Simulation summary

r2SCAN meta-GGA run on orthorhombic La3Pd in Pnma, (100) slab, slab thickness = 7.2 Å finished: surface energy γ = 0.88 J m⁻²
DFT (PBEsol) run on tetragonal ordered Zr0.5Ti1.5Mn in P4/mmm, Co_Mn, doped with 12.5% cobalt finished: density of states within about 0.4 eV of the Fermi energy = 1.086 states/eV per atom